First-principles data

Crystal & Space group & System & Method & Remark & ⁷³Ge hyperfine principal value A$_{1}$ (ordered by increasing magnitude) [MHz] & ⁷³Ge A-tensor principal component (second largest in magnitude) [MHz] & Principal component of A(⁷³Ge) with the largest absolute value [MHz] \\
\hline
β-silicon nitride & - & germanium–vacancy complex (GeSi–VN), charge 0, spin 1/2, on the N site with 3 Si at a mean 1.73 Å, about Cs symmetry, nucleus: Ge with 3 N at 1.90 to 1.95 Å, part of the defect, 2.71 Å from the atom with the most spin & HSE06 & the isotropic part lacks core polarization & 70.8 & 85.5 & 89.3 \\
diamond cubic Si & Fd-3m & Ge on Si's site next to interstitial C, charge -1, spin 1/2, about Cs symmetry, nucleus: Ge with 4 Si at 2.41 to 2.47 Å, part of the defect, 3.97 Å from the atom with the most spin & HSE06 & the isotropic part lacks core polarization & -0.04 & -0.07 & 0.08 \\
diamond-cubic Ge & Fd-3m & B on Ge's site next to a vacancy of Ge, at the measured lattice, charge 0, spin 1/2, about Cs symmetry, nucleus: Ge with 4 Ge at 2.45 to 2.47 Å, 2.47 Å from the atom with the most spin, mean of 2 alike & HSE06 & sensitive to the k-mesh; the isotropic part lacks core polarization & -4.11 & -5.07 & -11.3 \\
zircon-type hafnium silicate & - & germanium-on-hafnium substitution (GeHf), charge -1, spin 1/2, about C2v symmetry, nucleus: Ge with 6 O at 2.07 to 2.20 Å, part of the defect and with the most spin & HSE06 & this charge is never the stable one; the isotropic part lacks core polarization & -1628 & -1629 & -1639 \\
alpha-alumina & - & germanium–vacancy complex (GeAl–VAl), charge +1, spin 3/2, about C3 symmetry, nucleus: Ge with 6 O at 1.86 to 1.94 Å, part of the defect, 3.82 Å from the atom with the most spin & HSE06 & a state with opposed spins is lower; the ground state is unsure; the isotropic part lacks core polarization & 0.27 & 0.37 & 0.37 \\